First-principles data

ordered Si0.5Ge0.5 in #166 (biaxial ε_∥ = -0.5%, (11-20) plane) was studied in Tersoff (force field), where its lowest zone-center optical phonon frequency (negative if imaginary) equals 124.5 cm^-1.
Within PBEsol, lanthanum nickel germanide (LaNi2Ge2) in #139 (+1% [001] uniaxial strain) is found to have a lowest zone-center optical phonon frequency (negative if imaginary) of 32.29 cm^-1.
L12 Ir3Zr in #221 (biaxial ε_∥ = +0.5%, (001) plane) was studied in PBE (remark: doubtful: differences from other cells or methods may come from unequal k-meshes, smearings or other settings), where its lowest zone-center optical phonon frequency (negative if imaginary) equals 131.8 cm^-1.
Cd3S2Te in #156 (biaxial ε_∥ = -1%, (0001) plane) was studied in CHGNet 0.3.0 (machine-learned potential), where its lowest zone-center optical phonon frequency (negative if imaginary) equals 15.07 cm^-1.
Within PBEsol, Al3P2As in #44 is found to have a lowest zone-center optical phonon frequency (negative if imaginary) of 105.9 cm^-1 and a ⟨ε_∞⟩ of 8.720.
A nanosheet of AlBP2 was studied in PET-OMat-S (machine-learned potential), where its lowest zone-center optical phonon frequency (negative if imaginary) equals -50.56 cm^-1.
A nanosheet of indium telluride (InTe) (biaxial in-plane strain ε = +1%) was studied in PET-OMAD-S (machine-learned potential), where its lowest zone-center optical phonon frequency (negative if imaginary) equals 29.34 cm^-1.
Within r2SCAN, a nanosheet of PtZrS2Se2 (biaxial in-plane strain ε = -0.75%) is found to have a lowest zone-center optical phonon frequency (negative if imaginary) of 72.63 cm^-1.
epsilon-Ti2N in P42/mnm was studied in PBE, where its lowest zone-center optical phonon frequency (negative if imaginary) equals 75.24 cm^-1.
A sheet of SnSe2 (on the lattice of SnS2) was studied in rev-vdW-DF2, where its lowest zone-center optical phonon frequency (negative if imaginary) equals 106.0 cm^-1.
Within PET-MAD-S 1.6 (machine-learned potential), intermetallic WMo2 in #164 is found to have a lowest zone-center optical phonon frequency (negative if imaginary) of 158.5 cm^-1.
Within PBE, WC-type MoP (at 2.5 GPa) is found to have a lowest zone-center optical phonon frequency (negative if imaginary) of 401.2 cm^-1.